Mg₃SiGe₂N₃P₃ (P31m, no. 157) / DFT-PBEsol / ε∞ (isotropic average): 7.830 / isotropically averaged refractive index n(λ → ∞): 2.798
hafnium indium carbide MAX phase (P6₃/mmc, no. 194), B replacing C, 25% B / DFT-r2SCAN / lattice constant a: 3.332 Å / c: 14.85 Å / avg. dopant–NN distance (6 neighbors): 2.310 Å / lattice volume change on a per-atom basis: 1.783 %
SnSeS, sheet / DFT-HSE06 / ionization energy: 6.62 eV
WMoTe4 (Pmn21), sheet, 3 layers / PBE+D3(BJ) / mean NN distance: 2.741 Å / distance between the outermost atomic planes: 17.71 Å / average spacing between neighboring layers: 6.782 Å
silicon carbide (P3m1, no. 156), P replacing C (site 1 of 5), 1 in 20 / DFT-PBE / lattice constant a: 3.130 Å / c: 12.80 Å / avg. dopant–NN distance (4 neighbors): 2.170 Å / lattice volume change on a per-atom basis: 2.904 %
Li₂In₂SeS₃ (C2, no. 5), Sn replacing In, 25% Sn / DFT-r2SCAN / calculated maximum gap around the Fermi energy: 1.578 eV / calculated ε(lowest unoccupied) − ε(highest occupied): 0.000 eV
MgW (Cmmm), Ag substituting for Mg, under -1% of biaxial strain in the (010) plane, 1 in 18 / DFT-PBEsol / lattice constant a: 3.321 Å / unit-cell edge length b: 4.245 Å / c: 4.651 Å / avg. dopant–NN distance (14 neighbors): 2.951 Å / lattice volume change on a per-atom basis: -0.259 %
W₂Mo₂S₇Te (P3m1, no. 156), As replacing S (site 5 of 7), 1 in 21 / DFT-PBEsol (remark: doubtful) / net magnetic moment of the simulation cell (spin only): 0.239 μB / maximum local spin moment: 0.053 μB
FeCoB₂(010) surface (Pmc2₁, no. 26), 3.9 Å film / PW91 / density of states within about 0.2 eV of the Fermi energy: 0.908 states/eV per atom / spin polarization near the Fermi level: -79.44 % / maximum local spin moment: 2.255 μB
Bi₃SbS₂Te₂Se₂ (Cm, no. 8) / r2SCAN+rVV10 / ΔE_mix vs. Cm Bi₃SbS₂Te₄ and Cm Bi₃SbS₂Se₄: -12.79 meV/atom
SrB₄S₇ (Pmn2₁, no. 31), K replacing Sr, 1 in 4 / PBEsol+D3 (remark: doubtful: it includes the strain energy of another functional's geometry) / ΔE_sub: 3.07 eV
η2-AlCu, In replacing Al (next to 5 Al and 6 Cu), 1 in 15 / DFT-PBE / density of states within about 0.4 eV of the Fermi energy: 0.204 states/eV per atom
GeBiSbTe₄ (R3m, no. 160) / rev-vdW-DF2 / conduction-band effective mass: 0.09 m₀
HfNI (R-3m), sheet, 2 layers / DFT (LDA) / calculated E_gap: 0.87 eV
Cs₃KAg₂SbBi (Pm, no. 6) / PET-MAD-S 1.6 (machine-learned potential) / bulk modulus: 15 GPa
molybdenum(110) surface, 20.1 Å film / DFT-PBEsol / density of states within about 0.2 eV of the Fermi energy: 0.777 states/eV per atom